Calculated properties

Ho2O3 in Ia-3 / hybrid DFT (HSE06) (remark: 4f levels left out) / theoretical least direct gap: 5.55 eV / theoretical band gap with spin-orbit coupling: 5.51 eV [experiment: band gap = 5.3 eV]
PtEr3 in Pnma, No. 62, (010) facet / DFT (r2SCAN) / surface energy: 1.11 J/m²
Ag2BeSnS4 in I-42m / ensemble Monte Carlo (on r2SCAN's valleys corrected by HSE06) / fall of the electrons' velocity between the field of its maximum and twice that field: 17 % / maximum drift velocity of electrons: 1.55 10⁷ cm/s / field at which electrons reach 90% of their maximum velocity: 44 kV/cm / electron mobility along the field by Monte Carlo: 560 cm²/(V s) / mean energy of electrons at 20 kV/cm: 0.054 eV / mean velocity of electrons over their first 50 nm at 20 kV/cm: 0.73 10⁷ cm/s
Mg3CdO4 in Pmn21 / DFT (r2SCAN) / bulk modulus: 120 GPa